Calculated properties

Within r²SCAN+U, Mg2MnTaO6 (space group P1, triclinic) is found to have an isochoric specific heat at 298 K of 0.490 J/(g K).
CuPdF4 (space group P21/c) was studied in r²SCAN+rVV10, where its isochoric specific heat at 298 K equals 0.511 J/(g K).
Within r²SCAN+U, SrMn2F6 (space group P-31m, trigonal) is found to have an isochoric specific heat at 298 K of 0.641 J/(g K).
Y2Te3 (diyttrium tritelluride) (space group C2/m, monoclinic) was studied in r²SCAN+rVV10, where its isochoric specific heat at 298 K equals 0.216 J/(g K).
Within r²SCAN, Ca2Ti2SnO8 (space group C2/m, monoclinic) is found to have an isochoric specific heat at 298 K of 0.582 J/(g K).
MgSb2S4 (space group C2/m, monoclinic) was studied in r²SCAN+rVV10, where its isochoric specific heat at 298 K equals 0.405 J/(g K).
Within r²SCAN+rVV10, InAlTe3 (space group Cc, monoclinic) is found to have an isochoric specific heat at 298 K of 0.226 J/(g K).
anti-Ruddlesden-Popper Na4OI2 was studied in r²SCAN, where its isochoric specific heat at 298 K equals 0.454 J/(g K).
Within r²SCAN+U+rVV10, γ-iron(III) oxyhydroxide (space group Cmc2_1, orthorhombic) is found to have an isochoric specific heat at 298 K of 0.689 J/(g K).
SrGa2O4 (strontium gallate) (space group P2_1/c, monoclinic) was studied in r²SCAN, where its isochoric specific heat at 298 K equals 0.462 J/(g K).
Within r²SCAN+U, MgFe2SnO6 (space group R3) is found to have an isochoric specific heat at 298 K of 0.537 J/(g K).
CaCd2Sb2 (space group P-3m1, trigonal) was studied in r²SCAN+rVV10, where its isochoric specific heat at 298 K equals 0.239 J/(g K).
CuF3 (copper trifluoride) (space group P6_322, hexagonal) was studied in r²SCAN, where its isochoric specific heat at 298 K equals 0.672 J/(g K).
Mg4Te3S (space group Pmm2, orthorhombic) was studied in r²SCAN+rVV10, where its isochoric specific heat at 298 K equals 0.360 J/(g K).
RbCuMnTe2 (space group I-4m2, tetragonal) was studied in r²SCAN+rVV10, where its isochoric specific heat at 298 K equals 0.265 J/(g K).
Li2CuW2O8 (space group P-1, triclinic) was studied in r²SCAN, where its isochoric specific heat at 298 K equals 0.415 J/(g K).
Within r²SCAN, PbZr3O8 (space group I-42m) is found to have an isochoric specific heat at 298 K of 0.380 J/(g K).
NaLaCoWO6 (space group P2_1, monoclinic) was studied in r²SCAN+U, where its isochoric specific heat at 298 K equals 0.397 J/(g K).
Within r²SCAN, Y3CrS6 (space group Pnnm, orthorhombic) is found to have an isochoric specific heat at 298 K of 0.443 J/(g K).
Within r²SCAN, YAlS3 (space group Pnma) is found to have an isochoric specific heat at 298 K of 0.526 J/(g K).
MgGaAlTe3Se (space group P1, triclinic) was studied in r²SCAN+rVV10, where its isochoric specific heat at 298 K equals 0.280 J/(g K).
CaV2O4 (space group P2_1/c, monoclinic) was studied in r²SCAN+U, where its isochoric specific heat at 298 K equals 0.645 J/(g K).
Within r²SCAN, Cu2MnTe2 (space group F-43m, cubic) is found to have an isochoric specific heat at 298 K of 0.276 J/(g K).
NbSiO4 (space group I4_1/amd, tetragonal) was studied in r²SCAN, where its isochoric specific heat at 298 K equals 0.532 J/(g K).